Computed values

[GGA-PBEsol] HfCo₆Zn₅(010) surface (Cmmm, #65), 6.1 Å slab: surface formation energy = 2.11 J/m2
[SG4] TaPt₉Ga₂ (P4/mmm, #123), Pb atom occupying a Ga lattice site (Pb(Ga)), 1-in-8 replacement (remark: doubtful: it includes the strain energy of another functional's geometry): energy of substitution = 1.73 eV